First-principles data

formula & symmetry & system & functional & remark & result \\
\hline
baddeleyite-type hafnium oxide & - & As_{Hf} defect, net spin 0 μB at charge -3 and 1 μB at charge -4 & DD-r2SCAN & one charge is never the lowest (negative U); the same atoms are lower as another defect; a lower electronic state was found; it has rearranged away from the named sites; one vibration describes it poorly; such values missed their lab check & Huang-Rhys parameter for charge state -3, from the relaxed geometry of charge state -4 100; effective phonon energy at charge -3, -3/-4 configuration coordinate 28 meV; effective phonon energy at charge -4, -3/-4 configuration coordinate 28 meV \\
HfAl₂O₅ in the amorphous state & - & reaction Al-O + NH3 → Al-NH2 + H-O of one molecule with one Al-O bond, at one 1.85 Å bond picked as typical, with the attacked Al bonded to 5 O, and the leaving O to 3 Al at angles of 100° and 131° to the bond & r2SCAN on r2SCAN+rVV10 geometries & not checked against measurements; a learned potential made the glass; other bonds change too; the search is unsure in glasses with a metal & energy of the pre-reaction complex relative to the gas-phase molecule and the bare glass 1.07 eV \\
reactant complex of the gas-phase abstraction Cu(iPr-amd) + OH → Cu(CH3CH(CH3)NC(CH3)NC(CH3)CH3) + H2O & - & doublet; iPr-amd: N,N'-diisopropylacetamidinate & PW6B95-D3(BJ)//ωB97X-D3(BJ) & not checked against measurements & H(298 K) − ΣH(free reactants, 298 K) -285.7 kJ/mol \\
freestanding ZrO₂ membrane with (110) faces and 8 cation layers, derived from the polar oIII polymorph (Pca2_1) & - & polar axis c, with 3 × (O added as a peroxide) on each face per 37 Å² cell & r2SCAN+rVV10 & not checked against measurements; rough & ΔE(S→T) 3.3 eV \\
aqueous oxidation of the Si-Si bond of SiH3-SiH3 (a cluster model of silicon) by H2O2 & - & 3 further explicit waters, etchant at 1 mol/L, an alternative to the lowest path found, multistep oxidation & LC-ωPBE-D3(BJ)/SMD//B3LYP-D4 & this method missed its lab check & Gibbs free energy barrier at 25 °C (largest rise from the reactants or any preceding minimum) 158.4 kJ/mol \\
the reaction SiClOH* → SiOH* + Cl* on Si-terminated Mo3Si(110) & - & - & RPBE//rev-vdW-DF2 & - & E_TS − E_IS, with the adsorbed reactant as initial state 0.43 eV \\
gaseous NbS⁻ & - & triplet, anion of: niobium monosulfide & ωB97X-D3(BJ) & a ground state's spin is unsure & zero-point energy 0.033 eV; vibrational frequency (harmonic) 530 1/cm \\
bare W(110) surface & - & reaction C4H7O* → C3H7* + CO* at a full inhibitor layer of butanoic acid (bound by nPrCOOH → C4H7O* + O* + ½ H2; 4.0 per nm²), 1.48 nm² cell & RPBE//r2SCAN+rVV10 & r2SCAN+rVV10 missed its lab check on layers' densities and losses & activation barrier 1.95 eV \\
amorphous GaF3 & - & reaction Ga* + 3 F* + 3 SiCl4(g) → Ga vacancy + GaCl3(g) + 3 SiFCl3(g) at a top Ga atom (originally bonded to 5 F), 1.39 nm² cell & RPBE//r2SCAN+rVV10 & r2SCAN+rVV10 missed its lab check on which materials etch; one site of one small amorphous model & overall reaction energy, normalised to the number of atoms removed -0.78 eV \\
AuCu3-type YSn₃ & - & - & RPBE & not checked against measurements & total Fermi surface area, summed over both spins 31.8 Å⁻²; ⟨v_F⟩ 10.0 ×10⁵ m/s; electronic density of states at the Fermi energy, N(E_F) 0.590 states/(eV atom) \\
amorphous Si₃N₄ with surface densities of 4.3 NH₂ and 4.3 NH per nm² & - & reaction N-H* + Hf(NMe2)4 → N-Hf(NMe2)3* + HNMe2 (Hf(NMe2)4 = tetrakis(dimethylamido)hafnium) at a full inhibitor layer of 2,2,6,6-tetramethyl-3,5-heptanedione (enol) (bound by Hthd + NH2* → C11H19O2* + NH3; 1.7 per nm²), 1.16 nm² cell, gas at 10 Pa & transition-state theory on HSE06-D3(BJ)//r2SCAN+rVV10 & not checked against measurements; from a constrained structure, not a true saddle; its edge-sharing tetrahedra may be unusually reactive; one patch of a glass that a learned potential made; the slab has a lower form; with estimated vibrations & Arrhenius activation energy of the surface reaction starting from the adsorbed state at 250 °C 6.17 eV; log10(k/s⁻¹) from the adsorbed state at 250 °C -50.9; log10 of the fraction of impinging molecules that react at 250 °C -64.4 \\
amorphous Ga-Zn oxide (Ga:Zn = 1:5) & - & O atom (neighbours Zn at 1.83 Å (which has 3 O), Zn at 1.89 Å (4 O), Zn at 1.94 Å (4 O), Zn at 2.25 Å (5 O); 2.66 Å from the defect) at interstitial H (charge 0; as H on metal; nearest metals Zn at 1.7 Å, Zn at 1.8 Å, Zn at 3.0 Å, Zn at 3.1 Å and Zn at 3.3 Å) & LAK on r2SCAN geometries & a learned potential made the glass; this form is never the stable one in HSE06 & atomic s spin population ρ_s in the PAW sphere 0.003 electrons; α minus β p-electron population in the atom's PAW sphere 0.131 electrons \\
an isolated pair of neutral Se and La atoms & - & lowest electronic state found, relative to the separate atoms & scalar-relativistic CCSD(T) & not checked against measurements; less sure, as one determinant describes the pair poorly & potential energy of interaction with the atoms 0.7 Å apart 922.0 eV; potential energy of interaction with the atoms 1.5 Å apart 31.90 eV \\
a-InGaZnO₄ (cooling rate 3 K/ps) & - & Zn atom (bonded to 4 O at 1.89 to 2.06 Å), defect-free, quenched sample 7 & HSE06 on r2SCAN geometries & such values missed their lab check; a learned potential made the glass; the sign means little, as η is near 1 & zinc-67 quadrupolar coupling C_Q -22.5 MHz \\
the gas-phase reaction Ti(nBu)(NMe2)3 → TiH(NMe2)3 + C4H8 & - & C4H8: 1-butene & PBE0-D3(BJ)//ωB97M-V & not checked against measurements & enthalpy of activation, ΔH‡, at T = 298 K for one step 152.5 kJ/mol \\
α-cristobalite SiO2(101) with 4.9 single silanols per nm² & - & band of the umbrella of CH3 bonded to C (mixed with the wag of CH2 bonded to C and N; 3 modes per cell) at the reacting site after the step O-H* + Hf(NEtMe)4 → O-Hf(NEtMe)3* + HNEtMe, 1.6 nm² cell & rev-vdW-DF2 & not checked against measurements; the product may have lower forms & IR intensity per cell with the field normal to the surface 5.5 km/mol \\
TaN & P-6m2 & Mo on Ta's site & optB86b-vdW on r2SCAN geometries & not checked against measurements & defect formation energy of dissolved Mo, chemical potentials fixed by bulk Mo and bulk Ta 1.38 eV \\
Si₀.₅Ge₀.₅(100)-(2×1) with one H per dimer atom, after Br substitution of 4.9 H per nm² & - & 1.23 nm² cell & RPBE//r2SCAN+rVV10 & one random arrangement of the alloy; r2SCAN+rVV10 missed its lab check on level shifts & vacuum level offset between the modified and unmodified surfaces (modified minus unmodified), referenced to the bulk-like region of the slab 0.79 eV \\
dissociation of adsorbed SiH₂I₂ into adsorbed SiH₂I and an adsorbed I atom on Ni-terminated δ-Ni₂Si(100) (axes b < a < c) & - & - & harmonic transition-state theory on rev-vdW-DF2 & this method missed its lab check on barriers; it probably has a faster way to split & log10 of the reactive sticking coefficient at 300 °C 0.0 \\
Mo(110), with half a layer of O in threefold hollows (2×1) & - & C atom (in C6H13S; bonded to 2 H and 2 C; C-C 1.52 Å; one of 3 alike) of reacted HexSH (split into C6H13S (on Mo) and H (on Mo)), coverage 0.89 per nm² & PBEsol ΔSCF on r2SCAN+rVV10 geometries & its lab check passed, but had no case like this; other products may be lower & C 1s binding energy (referenced to the Fermi level, calibrated to one measured line) 284.31 eV \\
polar o-HfO₂ with 18.8% of the cations replaced by Sn & - & stress-free, one quasi-random Hf26Sn6O64 cell, single domain, axis 1 the long one and 3 along the polarization as counted from fluorite & r2SCAN & not checked against measurements & C44 92 GPa; C55 60 GPa; C66 118 GPa \\
alpha-germanium & - & Geᵢ defect, at the measured lattice, charge 0 & r2SCAN & - & q_Bader(Ge) averaged over 2 atoms 1.3 Å from the defect center 0.00 e; q_Bader(Ge) averaged over 2 atoms 2.4 Å from the defect center -0.06 e; q_Bader(Ge) averaged over 2 atoms 2.9 Å from the defect center -0.06 e; q_Bader(Ge) averaged over 4 atoms 3.7 Å from the defect center 0.04 e; q_Bader(Ge) averaged over 2 atoms 4.2 Å from the defect center -0.01 e; q_Bader(Ge) averaged over 4 atoms 4.6 Å from the defect center 0.01 e \\
TiN (100), bare & - & reaction Ru(tmm)(CO)3 → Ru(tmm)(CO)2* + CO* (Ru(tmm)(CO)3 = tricarbonyl(trimethylenemethane)ruthenium) at a full inhibitor layer of hexanethiol (bound by HexSH → C6H13S* + ½ H2; 5.6 per nm²), less one molecule per cell,, 1.78 nm² cell, gas at 10 Pa & transition-state theory on r2SCAN+rVV10 & not checked against measurements; a higher saddle may lie on the way; from a constrained structure, not a true saddle; its electronic state is in doubt; the product can fall back, so it assumes a further step that takes 1 s; with estimated vibrations & common logarithm of the net per-site reaction rate in s⁻¹ at 150 °C, competition from other reactions ignored -32.6; common logarithm of the net per-site reaction rate in s⁻¹ at 250 °C, competition from other reactions ignored -28.9; common logarithm of the net per-site reaction rate in s⁻¹ at 350 °C, competition from other reactions ignored -26.5 \\
Al3Y & P63/mmc & 0.2 at.% excess Al & RPBE + dilute-defect thermodynamics & the same calculation in r2SCAN missed its lab check on diffusion in compounds & total effective activation energy (vacancy formation plus migration) for diffusion perpendicular to the c axis by Al vacancies at 300 °C 3.60 eV; E_a = E_f + E_m for diffusion in the ab plane mediated by Al antisite-vacancy pairs at 300 °C, effective value 3.31 eV; E_a = E_f + E_m for diffusion in the ab plane mediated by Y antisite-vacancy pairs at 300 °C, effective value 7.13 eV; in-plane (basal) effective diffusion activation energy for interstitial Al at 300 °C, sum of formation and migration energies 2.79 eV \\
Y-substituted polar orthorhombic HfO₂ with Y on 6.25% of cation sites and 1.56% of the O sites vacant to compensate it & - & (111) film at +2% biaxial strain, one quasi-random Hf30Y2O63 cell, single domain, axis 1 the long one and 3 along the polarization as counted from fluorite & LDA & not checked against measurements & substrate-clamped piezoelectric constant d33,f in the out-of-plane direction 0.71 pm/V \\
amorphous oxide of In and Ga in the atomic ratio 3:1 & - & O atom (bonded to 3 In; 2.57 Å from the defect) at interstitial H (charge -1; as H on metal; nearest metals In at 1.9 Å, In at 2.0 Å, Ga at 3.0 Å, In at 3.1 Å and In at 3.4 Å) & r2SCAN & not checked against measurements; a learned potential made the glass; usually not the lowest form at this charge; includes a lasting rearrangement of the glass; without the cell's charged background, about 0.2 eV higher per unit of positive charge; with the core hole its sign may differ & initial-state O 1s core-level shift (CLS) from the mean O binding energy in the defect-free film -0.51 eV; initial-state O 1s core-level binding energy shift relative to the same atom in the defect-free structure -0.29 eV \\
amorphous In-Ga-Zn oxide (In:Ga:Zn = 3:1:1) & - & In atom (bonded to 5 O; 3.53 Å from the defect) at interstitial H (charge +1; as a hydroxyl; nearest metals Ga at 2.5 Å, Zn at 2.6 Å, In at 2.7 Å, In at 2.9 Å and In at 3.1 Å) & LAK on r2SCAN geometries & such values missed their lab check, which had only other elements; a learned potential made the glass & indium-115 quadrupolar coupling C_Q -280 MHz \\
barium-doped tetragonal ZrO₂ (space group P42/nmc) with Ba on 3.12% of its cation sites and compensating vacancies on 1.56% of its O sites & - & clamped to the polar phase's (111) plane at +2% biaxial strain, in its own lowest orientation, one quasi-random Zr31BaO63 cell & r2SCAN+rVV10 & not checked against measurements; the tetragonal cell is distorted, and is tetragonal only on average & theoretical E_gap (counting any defect levels) 4.02 eV \\
diplatinum silicide & I4/mmm, tetragonal & Siᵢ defect & r2SCAN & not checked against measurements & in-plane migration volume ΔV_m (basal plane) 6.5 Å3; harmonic TST attempt frequency (Vineyard) for basal-plane hops 0.32 THz; absolute value of the imaginary vibrational frequency at the transition state for diffusion within the basal plane 1.3 THz \\
bare Cu(111) & - & HfCl4 adsorbed on a full inhibitor layer of ethanethiol (bound by EtSH → C2H5S* + ½ H2; 6.1 per nm²), less one molecule per cell,, 1.48 nm² cell, gas at 10 Pa & transition-state theory on r2SCAN+rVV10 & not checked against measurements; the inhibitors move aside, over an unknown barrier; with estimated vibrations & base-10 logarithm of the equilibrium fractional coverage of the intact adsorbate at 250 °C, without reactions -1.8 \\
amorphous In-Ga-Zn oxide (In:Ga:Zn = 1:2:1) & - & O atom (bonded to 2 In and 2 Ga; 2.18 Å from the defect) at an O vacancy (charge +2; the missing O was bonded to 1 In and 2 Ga; nearest metals Ga at 2.1 Å, In at 2.4 Å, Ga at 2.5 Å, Ga at 3.2 Å and Ga at 3.4 Å) & LAK on r2SCAN geometries & such values missed their lab check; a learned potential made the glass & C_Q(¹⁷O) 2.89 MHz \\
La3 N6 Ta2 & I4/mmm, tetragonal & r2SCAN structure & LAK + Boltzmann transport with a constant mean free path & the same calculation in r2SCAN missed its lab check; so anisotropic that a polycrystal's value can lie far from the mean; numerically unsure, as it hardly conducts in one direction & ordinary low-field Hall coefficient R_H for B ∥ a at 295 K (negative for electrons) -31.0 ×10⁻¹⁰ m³/C; 295 K low-field ordinary Hall coefficient (B along c, electrons negative, holes positive) -13.2 ×10⁻¹⁰ m³/C; low-field ordinary Hall constant at 295 K, averaged over field directions (positive if hole-like) -25.1 ×10⁻¹⁰ m³/C \\